Computed values

Task: estimate the derived from AMSET without the carriers' screening of phonons (r2SCAN's bands fitted to HSE06's, with spin-orbit coupling), and from the phonons' Boltzmann equation (r2SCAN+rVV10) result for Rb2Na2Sn2Sb2BrCl (#164).
Answer: n-type zT_max at 600 K with κ_lat extrapolated from 300 K 1.33